Simulation summary

1. wurtzite GaN in P63mc, Ca on Ga's site next to In on Ga's site, charge 0, spin 1/2, about C1 symmetry, nucleus: Ga with 4 N at 1.92 to 1.95 Å, 1.95 Å from the atom with the most spin: HSE06 (remark: the isotropic part lacks core polarization) isotropic ⁶⁹Ga hyperfine coupling a -96.7 MHz, axial ⁶⁹Ga hyperfine coupling b (A∥ = a + 2b) 1.26 MHz